1. copper (space group Fm-3m, cubic), Bi solute atom at the (111) surface, vicinal (332) face without reconstruction, 11.7 Å terraces separated by close-packed B ledges (triangular microfacets), one ledge-attached Bi adatom per 7.6 Å of ledge: GGA-PBEsol height above the unrelaxed step edge 0.20 Å, offset from the unrelaxed step edge towards the lower terrace 2.28 Å, shortest Bi-Cu distance 2.69 Å